The (1 1 0) surface plane of Fe$_{5}$CoNi$_{4}$ intermetallic [P4/mmm, no. 123] (3.5 Å slab) was studied in r2SCAN+rVV10, where its magnetic moment per atom equals 2.0 Bohr magnetons per atom.
the molybdenum tin sulfide MoSn$_{4}$S$_{10}$ [C2/m, no. 12] was studied in HSE, where its magnetic moment per atom equals 0.1 Bohr magnetons per atom.